At the r²SCAN+rVV10 level, TaMoIr10 (C2/m) (remark: doubtful: it includes the strain energy of another functional's geometry) shows an energy of mixing from MoIr5 and TaIr5 in the Cmmm structure of -0.613 meV/atom.